Simulation summary

We ran r2SCAN ΔSCF on r2SCAN+rVV10 geometries on a surface Zr atom (bonded to 6 O, and to Cl of the adsorbate; 1.5 Å below the adsorbate-free surface's top heavy atom) beside reacted SiMe3Cl (split into C3H9Si (on O) and Cl (on Zr)) on hydroxylated (-111) face of monoclinic-phase ZrO2 bearing 4.5 bridging OH groups per square nanometer (coverage 0.75 per nm²) (remark: its lab check passed, but had no case like this; other products may be lower; less sure for a transition metal in a compound) and found that its ΔE_B(Zr 3d5/2) relative to the substrate line is -0.27 eV, its Zr 3d5/2 CLS in the initial-state approximation, relative to the substrate peak is -0.34 eV and its Zr 3d5/2 final-state shift vs. the substrate line is 0.07 eV.